compound, symmetry, functional, result
tetragonal Ba2IrO4, "I4/mmm, tetragonal", r2SCAN meta-GGA, width of hyperbolic range 0.94 eV; mean interband ε2 from 800 to 2500 nm 0.04
triclinic C11H10N2O6, "P-1, triclinic", r2SCAN+rVV10 shifted to the HSE06 gap, onset of direct absorption at 1 per μm 3.38 eV; theoretical onset above band gap 0.01 eV; onset of direct absorption at 10 per μm 3.38 eV; direct absorption at 589 nm 0.00 per μm; efficiency of an ideal solar cell 0.5 μm thick by direct absorption 1.5 %
HfAgB, Cmcm, r2SCAN meta-GGA, field gradient Vzz (B) 0.41 ×10²¹ V/m²; field gradient's asymmetry (B) 0.22; quadrupole coupling size (B) 0.402 MHz; highest NQR line (B) 0.203 MHz
monoclinic Y2In3Si2, "C2/m, monoclinic", r2SCAN meta-GGA, states at the Fermi level 0.27 per eV per atom
FeCoGaAl, I-4m2, r2SCAN meta-GGA, colour CIELAB (L*) 76; colour CIELAB (a*) 4; colour CIELAB (b*) 6; colour CIELAB (C*) 8
ZrCo4Zn, F-43m, r2SCAN meta-GGA, log moment slope with log volume 1.25; hydrostatic bulk modulus 164 GPa
TlRhF4, C2/c, r2SCAN meta-GGA, "electrons per atom (filled shells, Tl 6s) 1.8; band centre from the valence band top (filled shells, Tl 6s) -2.85 eV; electrons per atom (filled shells, Tl 6p) 0.5; band centre from the valence band top (filled shells, Tl 6p) -4.00 eV; electrons per atom (filled shells, Rh 4d) 7.1; band centre from the valence band top (filled shells, Rh 4d) -2.18 eV"
Ba2LaTe3, P-3m1, r2SCAN+rVV10, mean Bader charge (Ba) 1.35 e; mean Bader charge (La) 1.61 e; mean Bader charge (Te) -1.43 e
cubic Ca6In2NS, "Fm-3m, cubic", r2SCAN+rVV10, "electrons per atom (filled shells, In 5s) 1.7; band centre from the valence band top (filled shells, In 5s) -4.84 eV; electrons per atom (filled shells, In 5p) 3.3; band centre from the valence band top (filled shells, In 5p) -0.70 eV; electrons per atom (filled shells, N 2p) 4.9; band centre from the valence band top (filled shells, N 2p) -2.33 eV"
hexagonal Hf3Zr3NiBi2, "P-62m, hexagonal", r2SCAN meta-GGA, reflectance (450 nm) 43 %; reflectance (550 nm) 50 %; reflectance (633 nm) 51 %; reflectance (650 nm) 52 %
hexagonal Gd10Si8O3, "P6/mmm, hexagonal", r2SCAN meta-GGA, formation energy -1.4 eV/atom
trigonal KTlSrCl6, "P-31c, trigonal", r2SCAN+rVV10, theoretical least direct gap with spin-orbit coupling 3.04 eV
Lu5Sn3, P63/mcm, r2SCAN meta-GGA, nearest neighbours (Lu–Sn) 3.00 Å
Bi6TiO8(PO4)2, C2, r2SCAN meta-GGA, bulk modulus 60 GPa
orthorhombic Lu3Os, "Pnma, orthorhombic", r2SCAN meta-GGA, mean Bader charge (Lu) 1.04 e; mean Bader charge (Os) -3.13 e
monoclinic Sc6SnSi2Se3, "C2/m, monoclinic", r2SCAN meta-GGA, plasma frequency 2.38 eV; rms Fermi velocity 4.52 ×10⁵ m/s; resistivity times mean free path 43.6 ×10⁻¹⁶ Ω m²; lowest plasma frequency 2.04 eV; highest plasma frequency 2.72 eV; resistivity times mean free path along best axis 37.4 ×10⁻¹⁶ Ω m²